Simulation summary

tetragonal HfVGa [P4/nmm] by GGA-PBEsol => frequency of the lowest Γ-point optical mode (negative values denote imaginary frequencies) 92.95 cm⁻¹
monoclinic HfZr2Cr2N5 [C2/m] by r²SCAN => frequency of the lowest Γ-point optical mode (negative values denote imaginary frequencies) 155.0 cm⁻¹
trigonal CaMg2PBi [P3m1] by PET-OMAD-S+D3(BJ) (machine-learned potential) => frequency of the lowest Γ-point optical mode (negative values denote imaginary frequencies) 109.2 cm⁻¹
YAlSi2 [P-3m1] by MACE-MPA-0 (machine-learned potential) => frequency of the lowest Γ-point optical mode (negative values denote imaginary frequencies) 91.12 cm⁻¹
Ta2Fe3Ga [P63/mmc] by SevenNet-l3i5 (machine-learned potential) => frequency of the lowest Γ-point optical mode (negative values denote imaginary frequencies) 42.79 cm⁻¹
cubic MgCuP [F-43m] by PET-OMat-S (machine-learned potential) => frequency of the lowest Γ-point optical mode (negative values denote imaginary frequencies) 120.3 cm⁻¹
cubic TiMnRhCo [F-43m] by MACE-MPA-0 (machine-learned potential) => frequency of the lowest Γ-point optical mode (negative values denote imaginary frequencies) 181.3 cm⁻¹
SrAl2Ge2O8 [P-3] by SevenNet-l3i5 (machine-learned potential) => frequency of the lowest Γ-point optical mode (negative values denote imaginary frequencies) 83.28 cm⁻¹
tetragonal Rh3Cu [I4/mmm] by PET-OMat-S (machine-learned potential) => frequency of the lowest Γ-point optical mode (negative values denote imaginary frequencies) 98.65 cm⁻¹
trigonal FeCoNi2 [P-3m1] by SevenNet-0 (machine-learned potential) => frequency of the lowest Γ-point optical mode (negative values denote imaginary frequencies) 100.8 cm⁻¹
Pd6Au5Ag [P2/m] by EAM (force field) => frequency of the lowest Γ-point optical mode (negative values denote imaginary frequencies) 55.89 cm⁻¹
tetragonal Sc2NiGa [P4/mmm] by PET-OMat-S (machine-learned potential) => frequency of the lowest Γ-point optical mode (negative values denote imaginary frequencies) 120.3 cm⁻¹